| Crystal | Case | Theory | Remark | ΔEB(Si 2p) relative to the same atom in the defect-free system [eV] | Initial-state component of the Si 2p CLS vs. the same atom in the defect-free cell [eV] | Final-state (screening) contribution to the Si 2p binding energy shift relative to the same atom in the defect-free structure [eV] |
|---|---|---|---|---|---|---|
| Si3N4/Si(001) interface | Si atom (bonded to 1 H at 1.56 Å and 3 Si at 2.30 to 2.37 Å; bonded to the added H; 2.7 Å into the Si from the interface) at interstitial H (charge +1; 2.2 Å into the Si from the interface) in a stack | PBEsol ΔSCF on HSE06 geometries | atoms' shifts narrowly missed their lab check; one small model of the interface; the frozen core made Si's shifts 12% too large in test molecules | 0.87 | 0.79 | 0.08 |